NiAuIn2, thin (11-20)-oriented layer, roughly 8 angstroms thick; r2SCAN; workfunction: 4.3 eV
YbPtGe(010) (Pnma), 8.7 Å thick film; r²SCAN+D3(BJ)-ATM; workfunction: 3.9 eV
theta-CuGa2(001), 17.3 Å thick film; LDA; workfunction: 4.9 eV
Zr2NiZn3 (P63/mmc), (10-10) surface, 4.4 Å film; PBEsol; workfunction: 3.6 eV
LuAgSn(11-20) (P63mc), 9.2 Å thick film; SOGGA; workfunction: 3.9 eV
CrNiP(010) (Pnma), 5.2 Å thick film; PBEsol (remark: not the ground state); workfunction: 4.7 eV
Ru3Ir(100) (Pmmn), 4.3 Å thick film; HSE06; workfunction: 5.2 eV
Mg3Hf3Zr(0001) (P63/m), 7.4 Å thick film; PBEsol; workfunction: 4.0 eV
Y4SeS2(11-20) (R-3m), 5.8 Å thick film; r2SCAN; workfunction: 2.7 eV
Hf3PdNi2Al3(10-10) (P-62m), 18.0 Å thick film; HSE06; workfunction: 4.0 eV
Pd6Ag2B(111) (Fm-3m), 9.3 Å thick film; HSE06; workfunction: 4.7 eV
CaPdAgSi2, (100) film, about 10 Å thick; HSE06; workfunction: 4.1 eV
Mo5Ag(100) (P2/m), 10.7 Å thick film; r²SCAN+SOC; workfunction: 3.9 eV
AgSn2Sb(11-20) (R-3m), 4.2 Å thick film; PBEsol; workfunction: 4.5 eV
WSnS2Te2 (Cm), sheet, 3 layers; LDA (remark: doubtful); workfunction: 5.5 eV
MoRu(100) (C2), 7.0 Å thick film; vdW-DF-cx; workfunction: 4.0 eV